Simulation summary

HSE06-D3(BJ)//r2SCAN+rVV10 run on (100) silicon with a 2×1 dimer reconstruction and every dimer atom singly Cl-terminated, etch step (*Si)2SiCl2 + HF(g) → (*Si)SiCl2F + *SiH (HF breaking the Si-Si back bond; once the site has reacted with 1 Cl2), 1.18 nm² supercell (remark: includes the strain of a crowded layer; its k-points omit Γ, so the gap may be too wide) finished: calculated E_g of the thin slab before reaction, surface states included = 2.06 eV, E_HOMO (slab, before reaction, vs. vacuum) = -6.50 eV, lowest unoccupied orbital energy of the initial slab on the absolute vacuum scale = -4.43 eV, calculated E_g of the thin slab at the TS, surface states included = 1.69 eV, calculated HOMO–LUMO gap of the thin slab with the reaction products adsorbed, including surface states = 2.10 eV